Simulation summary

Ta<sub>4</sub>FePt (P4/mcc, #124) by r2SCAN+rVV10 → electronic density of states near the Fermi level (within about 0.4 eV) 0.857 states/eV per atom
PdAu9Ag2 (P4/mmm), neutral Au vacancy (site 3 of 4), 24-atom cell by r2SCAN+SOC → electronic density of states near the Fermi level (within about 0.4 eV) 0.293 states/eV per atom